Calculated properties

compound & symmetry & method & N(E$_F$) [per eV per atom] \\
\hline
PdAu6Zn8 & R-3 & DFT-r2SCAN & 0.31 \\
Ga$_3$Co$_4$Ge & P4/mmm, no. 123 & DFT-r2SCAN & 0.34 \\
Pd$_3$Ba$_2$As$_3$ & Immm, no. 71 & DFT-r2SCAN & 0.33 \\
Sr4RhPd & C2/c & DFT-r2SCAN & 0.43 \\
Co$_4$Mn$_3$Ge$_6$ & Cmm2, no. 35 & DFT-r2SCAN & 0.28 \\
half-Heusler PdMgSb & - & DFT-r2SCAN & 0.40 \\
SnCoSc & Pnma, no. 62 & DFT-r2SCAN & 0.32 \\
GaY$_4$Se$_3$ & Pm-3m, no. 221 & DFT-r2SCAN & 0.27 \\
Nb14S5 & Pnma & DFT-r2SCAN & 0.50 \\
MnAg$_2$K$_3$Cl$_9$ & P-3m1, no. 164 & r2SCAN+U+rVV10 & 0.30 \\
hcp lead & P6$_3$/mmc, no. 194 & DFT-r2SCAN & 0.52 \\
titanium monoxide & Pm, no. 6 & r2SCAN+U & 0.076 \\
Sn$_5$In$_2$Ca$_4$ & P2/m, no. 10 & DFT-r2SCAN & 0.39 \\
Cu$_5$Rh$_4$ & I4/mmm, no. 139 & DFT-r2SCAN & 1.09 \\
Zn$_8$PdNi$_2$ & C2/m, no. 12 & DFT-r2SCAN & 0.25 \\
In$_3$Ni$_2$Mg$_2$ & C2/m, no. 12 & DFT-r2SCAN & 0.30 \\
ZnCo$_3$Hf$_2$ & R-3m, no. 166 & DFT-r2SCAN & 0.80 \\
Ga$_2$AuCuY & P4/nmm, no. 129 & DFT-r2SCAN & 0.43 \\
TaInSe$_2$ & P-6m2, no. 187 & DFT-r2SCAN & 0.39 \\
BaAlSi & Pnma & DFT-r2SCAN & 0.26 \\
Cd$_2$Tl$_5$Cl$_{12}$ & C2/m, no. 12 & r2SCAN+rVV10 & 0.36 \\
FeV$_3$N & Cmcm, no. 63 & DFT-r2SCAN & 0.75 \\
Zr2FeIn & P4/mmm & DFT-r2SCAN & 0.42 \\
AuCuSr$_3$ & C2/m, no. 12 & DFT-r2SCAN & 0.69 \\
Mg3NiRh2Sn3 & P-62m & DFT-r2SCAN & 0.37 \\
MoNbTaTi & Imm2, no. 44 & DFT-r2SCAN & 1.03 \\
Bi$_2$Au$_2$Ag & P4/mbm, no. 127 & DFT-r2SCAN & 0.36 \\
Rh$_4$YLa & F-43m, no. 216 & DFT-r2SCAN & 0.44 \\
MgPd3Sn3 & R-3 & DFT-r2SCAN & 0.25 \\
Ni$_4$TiHf$_2$Si$_4$ & Immm, no. 71 & DFT-r2SCAN & 0.21 \\
PtFe$_3$ & I4/mmm, no. 139 & DFT-r2SCAN & 0.51 \\
W3Cr4 & I4/mmm & DFT-r2SCAN & 0.23 \\